Simulation summary

TiSi in Pnma, Ge substitutional on Ti (GeTi), Δμi ≤ 0 and vacancy E_f ≥ 0 as the only bounds on the rich limits, no limits from other compounds; r2SCAN meta-GGA (remark: not checked against measurements); heat of solution of bulk germanium at the Ti-rich limit: 4.55 eV; heat of solution of bulk germanium at the Si-rich limit: 2.94 eV
Ni₃Si in Pm-3m, S bound to the Ni vacancy, S coordination: 11 Ni + 1 Si, one Si shifted from Si site to Ni site, includes vacancy creation, S source: H₂S (H₂ evolved), reference for removed Ni: pure element; r2SCAN meta-GGA (remark: not checked against measurements); solution energy E_sol excluding zero-point energy: 2.43 eV; ZPE-corrected solution energy: 2.33 eV
RuAl in Pm-3m, Sc on Ru's site, rich limits set by the pure elements or spontaneous vacancies, ignoring other compounds; PBEsol on r2SCAN geometries (remark: not checked against measurements); heat of solution of bulk scandium at the Ru-rich limit: 0.37 eV; heat of solution of bulk scandium at the Al-rich limit: -0.89 eV
amorphous Y2Si2O7, one Kr atom, at one cell's lowest site, centred 2.43 Å from the nearest atom of the undisturbed glass, closest contact Kr to O 2.86 Å; rev-vdW-DF2 on r2SCAN+rVV10 geometries (remark: not checked against measurements; a learned potential made the glass; bonds of the glass change); energy of solution from the gas phase (negative if energetically favourable): 0.94 eV
Au in Fm-3m, Be on Au's site; PBEsol on r2SCAN geometries (remark: not checked against measurements); Be defect formation energy (reference: elemental bulk Be): 0.25 eV
IrAl in Pm-3m, La substitutional on Al (LaAl); optB86b-vdW on r2SCAN geometries (remark: not checked against measurements); dissolution energy of La with elemental bulk La and Al as reference states: 3.85 eV
Ta₂C in P-3m1, Pd substitutional on C (PdC), Δμi ≤ 0 and vacancy E_f ≥ 0 as the only bounds on the rich limits, no limits from other compounds; RPBE on r2SCAN geometries (remark: not checked against measurements); heat of solution of bulk palladium at the Ta-rich limit: 4.69 eV; heat of solution of bulk palladium at the C-rich limit: 6.68 eV
TiAlN₂ in I4₁/amd, Be in an interstitial position (Beᵢ), ordered phase of the alloy; r2SCAN meta-GGA (remark: not checked against measurements); Be defect formation energy (reference: elemental bulk Be): 4.59 eV
additional germanium atom in the amorphous Ta₂O₅ matrix, charge state 0, averaged over the lowest-energy site in each cell; HSE06 on r2SCAN geometries (remark: not checked against measurements; a learned potential made the glass; the glass settled further in some cells); solution energy relative to a free germanium atom: -1.50 eV
Sn_i in Si-rich a-SiN:H with 13 at.% H, net charge +2, Fermi energy at midgap, cell average over ground-state sites; r2SCAN+rVV10 on r2SCAN geometries (remark: not checked against measurements; the glass is a bond-switching model); formation energy in the Sn-rich limit (bulk Sn reference): 2.93 eV; solution energy relative to a free tin atom: -0.45 eV
Pt in Fm-3m, I at a vacancy trap site, I coordinated by 12 Pt, vacancy formation energy included, I referenced to gas-phase I2; RPBE on rescaled r2SCAN geometries (remark: not checked against measurements; run without spin, though r2SCAN would give the crystal moments); solution energy E_sol excluding zero-point energy: 2.52 eV; solution energy E_sol with r²SCAN ZPE: 2.53 eV
NiSi₂ in Fm-3m, Pd in an interstitial position (Pdᵢ); PBEsol on r2SCAN geometries (remark: not checked against measurements; it pushes an atom of Ni off its site); Pd defect formation energy (reference: elemental bulk Pd): 1.30 eV
W in Im-3m, substitutional Sc (ScW); r2SCAN meta-GGA (remark: not checked against measurements); Sc defect formation energy (reference: elemental bulk Sc): 0.23 eV
CoSi₂ in Fm-3m, Ar in an interstitial position (Arᵢ), Ar replaces Co and the displaced Co goes off-lattice (lowest-energy site), 8 Si/1 Co neighbours, vs. Ar gas; RPBE on rescaled r2SCAN geometries (remark: not checked against measurements); solution energy E_sol excluding zero-point energy: 7.56 eV; solution energy E_sol with r²SCAN ZPE: 7.60 eV
Co_i in Si-rich a-SiN:H with 13 at.% H, net charge +3, Fermi energy at midgap, cell average over ground-state sites; DD-PBE0 on r2SCAN geometries (remark: not checked against measurements; the glass is a bond-switching model; charge or spin leaves the guest in some cells; an electronic state is unsure; this method may prefer other sites); solution energy relative to a free cobalt atom: 1.33 eV
extra Rh atom in borophosphosilicate glass at a 3:2:14 ratio of B to P to Si, net charge -1, Fermi energy at midgap, cell average over ground-state sites; r2SCAN+rVV10 on r2SCAN geometries (remark: not checked against measurements; the glass is a bond-switching model); formation energy in the Rh-rich limit (bulk Rh reference): 4.10 eV; solution energy relative to a free rhodium atom: -1.69 eV
RuSi in Pm-3m, interstitial Au; optB86b-vdW on r2SCAN geometries (remark: not checked against measurements; it pushes an atom of Si off its site); Au defect formation energy (reference: elemental bulk Au): 7.90 eV
amorphous Ga2O3, one triplet O2 molecule, at one cell's lowest site, centred 2.37 Å from the nearest atom of the undisturbed glass, closest contact O to O 2.39 Å; r2SCAN+rVV10 (remark: not checked against measurements; a learned potential made the glass; the search can miss sites where the gas takes an electron or reacts); energy of solution from the gas phase (negative if energetically favourable): 0.54 eV; ZPE term in the dissolution energy: 0.05 eV
TiSi₂O₆ with an amorphous structure, one Cl2 molecule, most stable location in one simulation box, center-to-nearest-atom distance in undisturbed glass: 2.98 Å, shortest contact: Cl···O 3.22 Å; PBE0-D3(BJ) on r2SCAN+rVV10 geometries (remark: not checked against measurements; a learned potential made the glass; bonds of the glass change; for the intact gas, which may also react with the glass); energy of solution from the gas phase (negative if energetically favourable): -0.52 eV
RhAl in Pm-3m, Si substitutional on Al (SiAl); RPBE on r2SCAN geometries (remark: not checked against measurements); dissolution energy of Si with elemental bulk Si and Al as reference states: 1.01 eV
Ni₂Al₃ in P-3m1, P bound to the Ni vacancy, P neighboring 8 Al and 3 Ni, vacancy creation included, reference states: P2(g) for added P, elemental nickel for removed Ni; RPBE on rescaled r2SCAN geometries (remark: not checked against measurements); solution energy E_sol excluding zero-point energy: 1.31 eV; solution energy E_sol with r²SCAN ZPE: 1.32 eV
additional platinum atom in the amorphous Ru₇₀Ta₃₀ matrix, seeded in the largest open-volume sites and relaxed, site-averaged; PBEsol on r2SCAN geometries (remark: not checked against measurements; a learned potential made the glass); formation energy in the Pt-rich limit (bulk Pt reference): -0.55 eV; solution energy at the saddle point of the lowest-barrier hop, relative to bulk Pt: 1.43 eV
Ti₂AlN in P6₃/mmc, Mg in an interstitial position (Mgᵢ); RPBE on r2SCAN geometries (remark: not checked against measurements; it pushes an atom of Al off its site); Mg defect formation energy (reference: elemental bulk Mg): 3.16 eV
NbN in P-6m2, Be substitutional on Nb (BeNb); RPBE on r2SCAN geometries (remark: not checked against measurements); dissolution energy of Be with elemental bulk Be and Nb as reference states: 3.14 eV